Calculated properties

## wurtzite indium nitride, Mn at an interstitial site
HSE06 results
remark: this charge state isn't settled
d_min(Mn–N), q = +2: 2.07 Å